Simulation summary

## clean Cu(111) compared with amorphous SiO2 with an OH density of 4.1 nm⁻², initial uptake of (cyclopentadienyl)tris(dimethylamido)hafnium after the inhibitor HCOOH (100 Pa; a layer with a one-molecule gap in each cell wherever it stays), 10 Pa precursor partial pressure
transition-state theory on rev-vdW-DF2//r²SCAN+rVV10 (no better than guessing on published processes) results
remark: this method missed its lab check on sticking probabilities; first steps on ideal surfaces, not a film's selectivity; one patch of a glass that a learned potential made; the slab has a lower form; this approach missed its lab check on selectivity; uptake on SiO2 is rough
log10[uptake rate on Cu(111) / uptake rate on SiO2] at 350 °C: -2.8